First-principles data

- gas-phase reaction CH3NCO → CH3N + CO: rev-vdW-DF2//PBE0-D3(BJ) (remark: not checked against measurements) reaction enthalpy ΔrH at T = 298 K 350.5 kJ/mol
- gas-phase ligand-exchange reaction Nb(CH3)3Cl2 + Al(CH3)3 → Nb(CH3)4Cl + Al(CH3)2Cl: CCSD(T)//ωB97X-D3(BJ) (remark: not checked against measurements) enthalpy change of the reaction at 298 K 12.5 kJ/mol
- gas-phase reaction RhI3 + NH3 → RhI2(NH2) + HI: CCSD(T)//PBE0-D3(BJ) (remark: not checked against measurements; a ground state's spin is unsure) reaction enthalpy ΔHr at T = 298 K 81.6 kJ/mol
- the gas-phase reaction WH2Cp2 → WH2Cp + Cp: optB88-vdW//PBE0-D3(BJ) (remark: not checked against measurements; a ground state's spin is unsure) reaction enthalpy ΔrH at T = 298 K 523.6 kJ/mol
- the gas-phase reaction Hf(N(CH3)2)4 + cyclo[NHSiH2NHSiH2] → Hf(cyclo[NSiH2NHSiH2])(N(CH3)2)3 + HN(CH3)2, second reactant: a molecular model of a silazane ring of two Si; surface modeled: silicon nitride: PW6B95-D3(BJ)//ωB97X-D3(BJ) (remark: not checked against measurements; a structure keeps a stray imaginary mode) enthalpy change of the reaction at 298 K -36.3 kJ/mol
- gas-phase reaction Co(acac)(CO)2 + H2 → CoH(CO)2 + Hacac, acac: acetylacetonato: ωB97M-V//PBE0-D3(BJ) (remark: not checked against measurements; a ground state's spin is unsure) reaction enthalpy ΔHr at T = 298 K 164.3 kJ/mol, free energy change ΔG for the reaction at 298 K, 1 bar 142 kJ/mol, free energy change ΔG for the reaction at 500 K, 1 bar 125 kJ/mol, free energy change ΔG for the reaction at 700 K, 1 bar 109 kJ/mol
- the gas-phase silylation SiH3N(CH3)2 + SiH2Cl2 → SiH3SiHCl2 + HN(CH3)2: CCSD(T)//ωB97X-D3(BJ) (remark: not checked against measurements) enthalpy change of the reaction at 298 K 51.2 kJ/mol
- the gas-phase reaction WCl5 + HOSiH2OSiH2OH → W(OSiH2OSiH2OH)Cl4 + HCl, second reactant: a molecular model of a pair of neighbouring silanols; surface modeled: silica: PBE0-D3(BJ)//ωB97X-D3(BJ) (remark: not checked against measurements; the new group bends back onto the metal, which a surface may not allow; strong spin-orbit coupling is left out) enthalpy change of the reaction at 298 K -75.8 kJ/mol
- the gas-phase reaction CH3CH2CH2CH3 → 2 C2H5: ωB97M-V//PBE0-D3(BJ) reaction enthalpy ΔrH at T = 298 K 366.4 kJ/mol
- the gas-phase reaction WO2Br2 + NH3 → WO2Br(NH2) + HBr: CCSD(T)//PBE0-D3(BJ) (remark: not checked against measurements) reaction enthalpy ΔHr at T = 298 K 38.2 kJ/mol
- gas-phase ligand-exchange reaction RuF5 + AlCl3 → RuClF4 + AlCl2F: PBE0-D3(BJ)//ωB97X-D3(BJ) (remark: not checked against measurements) enthalpy change of the reaction at 298 K -84.4 kJ/mol
- gas-phase reaction Ti(NiPr2)4 → Ti(NHiPr)(NiPr2)3 + propene: PBE0-D3(BJ) (remark: not checked against measurements) reaction enthalpy ΔHr at T = 298 K 16.2 kJ/mol, ΔS(298 K, 1 bar) for the reaction 225 J/(mol K)
- gas-phase reaction OCHNCO → NCHO + CO: r2SCAN-D4//PBE0-D3(BJ) (remark: not checked against measurements) reaction enthalpy ΔrH at T = 298 K 378.9 kJ/mol
- gas-phase reaction Zn(NEtMe)2 + NH3 → Zn(NH2)(NEtMe) + HNEtMe: ωB97M-V//PBE0-D3(BJ) (remark: not checked against measurements) reaction enthalpy ΔHr at T = 298 K -3.3 kJ/mol, free energy change ΔG for the reaction at 298 K, 1 bar -13 kJ/mol, free energy change ΔG for the reaction at 500 K, 1 bar -22 kJ/mol, free energy change ΔG for the reaction at 700 K, 1 bar -31 kJ/mol
- gas-phase reaction Se(NiPr2)2 → Se(NHiPr)(NiPr2) + propene: CCSD(T)//PBE0-D3(BJ) (remark: not checked against measurements) reaction enthalpy ΔHr at T = 298 K 56.8 kJ/mol
- gas-phase reaction Ta(nBu)Cl4 → TaHCl4 + C4H8, C4H8: 1-butene: ωB97M-V//PBE0-D3(BJ) (remark: not checked against measurements) reaction enthalpy ΔHr at T = 298 K 114.1 kJ/mol, free energy change ΔG for the reaction at 298 K, 1 bar 63 kJ/mol, free energy change ΔG for the reaction at 500 K, 1 bar 25 kJ/mol, free energy change ΔG for the reaction at 700 K, 1 bar -13 kJ/mol
- gas-phase reaction HN(CH3)2 + SiF(OSiH3)3 → HF + Si(OSiH3)3(N(CH3)2), second reactant: a molecular model of a fluoride; surface modeled: silica: ωB97M-V//ωB97X-D3(BJ) (remark: not checked against measurements) enthalpy change of the reaction at 298 K 77.2 kJ/mol, reaction Gibbs energy ΔrG at 100 °C and 1 bar 84.8 kJ/mol, reaction Gibbs energy ΔrG at 200 °C and 1 bar 87.1 kJ/mol, reaction Gibbs energy ΔrG at 300 °C and 1 bar 89.2 kJ/mol, reaction Gibbs energy ΔrG at 400 °C and 1 bar 91.3 kJ/mol
- gas-phase reaction Ru(hfac)2(CO)2 → Ru(hfac)(CO)2 + hfac, hfac: hexafluoroacetylacetonate: ωB97M-V//PBE0-D3(BJ) (remark: not checked against measurements) reaction enthalpy ΔrH at T = 298 K 336.8 kJ/mol
- gas-phase reaction Al(N(CH3)2)2(EtCp) → Al(N(CH3)2)(EtCp) + N(CH3)2: PBE0-D3(BJ) (remark: not checked against measurements) reaction enthalpy ΔrH at T = 298 K 335.0 kJ/mol, reaction entropy change, ΔSr, at 298 K and 1 bar 211 J/(mol K)
- gas-phase reaction Ni(CH2CHCH2)Cp → NiCp + CH2CHCH2: rev-vdW-DF2//PBE0-D3(BJ) (remark: not checked against measurements) reaction enthalpy ΔrH at T = 298 K 358.0 kJ/mol
- gas-phase reaction B(OMe)3 + H2S → B(OMe)2(SH) + MeOH: CCSD(T)//PBE0-D3(BJ) (remark: not checked against measurements) reaction enthalpy ΔHr at T = 298 K 70.0 kJ/mol
- gas-phase reaction ReO3Me + H2O → ReO3(OH) + CH4: r2SCAN-D4//PBE0-D3(BJ) (remark: not checked against measurements) reaction enthalpy ΔHr at T = 298 K -63.8 kJ/mol
- the gas-phase reaction CH3NHCHCH2 → CH3NH2 + C2H2: rev-vdW-DF2//PBE0-D3(BJ) (remark: not checked against measurements) reaction enthalpy ΔrH at T = 298 K 175.9 kJ/mol
- gas-phase ligand exchange Cu(Me-amd) + AlH3 → CuH + AlH2(Me-amd), Me-amd: N,N'-dimethylacetamidinate: PBE0-D3(BJ)//ωB97X-D3(BJ) (remark: not checked against measurements) enthalpy change of the reaction at 298 K -156.5 kJ/mol